Calculated properties

formula & symmetry & system & theory & remark & calculated band gap [eV] & measured \\
\hline
Tl2MnCl2Br4 (101) & I4/mmm, No. 139 & 22.8 Å film & HISS & - & 1.26 & - \\
RbAu3Si & R3m, No. 160 & - & HSE06 & - & 0.29 & - \\
CaPt2 (10-10) & P63/mmc, No. 194 & 9.3 Å film & HSE06 & - & 0.00 & - \\
KTlCl2 (11-20) & R3m, No. 160 & 6.5 Å film & r2SCAN+SOC & - & 3.92 & - \\
C3NH5Br & P-1 & sheet, 2 layers & HLE17 & - & 3.95 & - \\
Zr4N3 (100) & I4/mmm, No. 139 & 4.5 Å film & HSEsol & - & 0.00 & - \\
PbGe2Br6 & C2/m & sheet, 1 layer & HISS & - & 3.52 & - \\
InNbO4 (001) & P2/c, No. 13 & 5.1 Å film & HSE06 & - & 4.24 & - \\
MnFe3 & I4/mmm, No. 139 & - & PBEsol & doubtful & 0.00 & - \\
MoGe2 (0001) & P6222, No. 180 & 9.0 Å film & LDA & - & 0.00 & bulk MoGe2 (phase not stated): band gap 0 eV (metallic, no gap) \\
V2MoAl & Ama2, No. 40 & - & PBEsol & - & 0.00 & - \\
Ta10W (001) & C2/m, No. 12 & 6.2 Å film & BEEF-vdW & - & 0.00 & - \\
Sc2V2As3PO16 & Cm, No. 8 & - & r2SCAN & - & 0.96 & - \\
YTi2Ga2 (100) & I4/mmm, No. 139 & 8.0 Å film & HISS & - & 0.00 & - \\
Co2B & I4/mmm, No. 139 & - & HSE06 & - & 0.00 & Co2B (I4/mcm): band gap 0 eV (a metal, no gap) \\
La12Ag2AuZn6Al3 & C2/m & - & HSE06 & - & 0.00 & - \\
ordered In0.2Al0.8As0.4Sb0.6 & Cm, No. 8 & - & r2SCAN+SOC & - & 1.08 & - \\
ordered Cs0.5K0.5ZnAs (11-20) & P-3m1, No. 164 & 6.3 Å film & HSE06 & - & 1.53 & - \\
Mn2Ga & Fmmm & - & optPBE-vdW & - & 0.00 & Mn2Ga (tetragonal DO22, I4/mmm): band gap 0 eV (a metal, no gap) \\
Mg5VRh6 (010) & Cmmm, No. 65 & 12.9 Å film & rev-vdW-DF2 & - & 0.00 & - \\
Sc2BiS (11-20) & R-3m, No. 166 & 7.6 Å film & HSE06 & - & 0.00 & - \\
Zr3Fe2Au (101) & P4/mmm, No. 123 & 8.9 Å film & r2SCAN & - & 0.00 & - \\
MgZrNi2 & - & (010) surface slab, about 10 Å thick (on the ordered crystal's own axes), with Cd for the outermost Mg & LDA & - & 0.00 & - \\
YbHgSn & P63mc, No. 186 & - & HSE06 & - & 0.00 & - \\